Crystal	Space group	Method	Result
orthorhombic Ba2MnGaTe5	No. 36	HSE	calculated band gap 0.00 eV
InAlTeO6	P-31c	r²SCAN	CBM effective mass 0.31 m_0
monoclinic C8H5NO5	No. 14	r2SCAN+rVV10	EFG Vzz (N) -2.31 ×10²¹ V/m²; EFG asymmetry (N) 0.19; N quadrupolar coupling magnitude 1.14 MHz; highest pure quadrupole resonance frequency of nitrogen 0.909 MHz
orthorhombic RbGdCdSe3	No. 63	r2SCAN+rVV10	electron density-of-states effective mass 23 m_0; electron effective density of states (Nc) at room temperature 2.8e+21 cm^-3; gap to the next-higher conduction band in the same spin channel 0.00 eV; effective mass of holes 1.1 m_0; DOS effective mass m*_DOS (holes) 1.5 m_0; effective valence band density of states (300 K) 4.7e+19 cm^-3
SrLa4Au5	P4/mmm	r²SCAN	reflectance dip wavelength 390 nm; reflectivity at the dip 21 %
orthorhombic Mn3Sb2O4Br4	No. 64	r2SCAN+U+rVV10	Mn-projected spin moment magnitude from a calculation with spin-orbit coupling 4.03 μB
La2Br5	P21/m	r2SCAN+rVV10	C11 41.3 GPa; C12 20.7 GPa; C13 19.8 GPa; C22 55.0 GPa; C23 22.8 GPa; C33 46.6 GPa
orthorhombic Sc2Ge3	No. 71	r²SCAN	volume 18.9 Å^3/atom
monoclinic PtSn2Bi2Se2	No. 12	r2SCAN+rVV10	average Bader charge of Pt -1.11 e; average Bader charge of Sn 0.61 e; average Bader charge of Bi 0.69 e; average Bader charge of Se -0.75 e
monoclinic Pt2SbS6	No. 12	r2SCAN+rVV10	partial DOS of Pt 5d states at EF per eV and Pt atom 0.16; partial DOS of Sb 5s states at EF per eV and Sb atom 0.44; partial DOS of Sb 5p states at EF per eV and Sb atom 0.050; partial DOS of S 3p states at EF per eV and S atom 0.28
orthorhombic BaPtIn4	No. 63	r²SCAN	average Bader charge of Ba 1.17 e; average Bader charge of Pt -1.40 e; average Bader charge of In 0.06 e
SrGa2AlGe	Imm2	r²SCAN	unscreened plasma energy of the conduction electrons 5.02 eV; lowest bare plasma energy over all polarisations 2.94 eV; energy of the lowest plasmon mode 13.27 eV; solar absorptance of an opaque sample 39 %; T_lum (film thickness 10 nm) 15 %; bandwidth of hyperbolic dispersion 0.00 eV